Calculated properties

Formula	Symmetry	Case	Functional	Remark	Result
BaPtZn	P-6m2	(11-20) surface, 4.4 Å film	hybrid DFT (HSE06)	-	electron work function 2.56 eV
YScAlInN4	P2/m	-	HSEsol	-	calculated E$_{gap}$ 2.52 eV
AsISr$_{2}$	-	(11-20) film, thickness ≈ 9 Å, indices referred to the ordered cell, N substituted for the outermost As	hybrid DFT (HSE06)	-	calculated lowest direct bandgap 1.587 eV
(110)-oriented B-O$_{5}$Ta$_{2}$ surface	-	9.1 Å thick	DFT (r2SCAN)	-	⟨d$_{NN}$⟩ 1.888 Å; film thickness measured between the outermost atomic centers 8.421 Å; minimum interatomic distance 1.795 Å
MnO2	Pnnm	neutral Mn vacancy, 24-atom cell	DFT (PBEsol)	-	average outward breathing displacement of the defect's nearest neighbours 0.126 Å; displacement d$_{max}$ of the most displaced host atom 0.178 Å
Al$_{4}$IrPd$_{3}$	R3, rhombohedral	point defect $\mathrm{V_{Ir}}^{0}$, 32-atom simulation cell	BEEF-vdW	-	D(E) averaged from about 0.4 eV below to about 0.4 eV above E$_{F}$ 0.370 states/eV per atom
(110)-oriented Au$_{2}$InSb surface	P4/mmm, tetragonal	8.4 Å thick	r2SCAN+SOC	doubtful	D(E) averaged from about 0.2 eV below to about 0.2 eV above E$_{F}$ 0.351 states/eV per atom
damiaoite (In$_{2}$Pt)	-	-	hybrid DFT (HSE06)	-	D(E) averaged from about 0.4 eV below to about 0.4 eV above E$_{F}$ 0.350 states/eV per atom
PtTi$_{4}$Zn	P4/mmm, tetragonal	-	SevenNet-l3i5 (machine-learned potential)	-	incompressibility 134 GPa
La2NiAl4Ge2	I4/mmm	Ca substituting for La, 1 in 8	DFT (PBEsol)	doubtful: it relaxed to a cell whose proportions differ from the given one's by over 8%	energy of substitution 0.46 eV
(010)-oriented FO$_{3}$SeY surface	P2$_{1}$/m, monoclinic	10.5 Å thick	DFT (PBEsol)	-	ionization energy 6.70 eV
(11$\bar{2}$0)-oriented Au$_{3}$Sb$_{2}$ surface	P$\bar{3}$m1, trigonal	9.9 Å thick	DFT (r2SCAN)	doubtful	D(E) averaged from about 0.2 eV below to about 0.2 eV above E$_{F}$ 0.421 states/eV per atom
Cu$_{2}$S$_{3}$SeSiZn	Cm, monoclinic	point defect $\mathrm{Cd_{Cu}}$, 1/8 substitution	DFT (r2SCAN)	-	cell parameter a 7.650 Å; b-axis length 7.578 Å; c-axis length 6.534 Å; ⟨d$_{NN}$⟩ (dopant site, 4-fold coordination) 2.531 Å; ΔV$_{atom}$/V$_{atom}$ 3.490 %
Al$_{2}$PSb	I$\bar{4}$2d, tetragonal	-	DFT (r2SCAN)	-	volume per atom 25.8 Å³/atom
(100)-oriented AgS$_{2}$Y surface	P2/m, monoclinic	6.5 Å thick	r2SCAN+SOC	-	ionization energy 5.12 eV
CuO$_{4}$Sr	P$\bar{1}$, triclinic	-	LDA+U	doubtful	orientationally averaged effective hole mass (harmonic average) 4.978 mₑ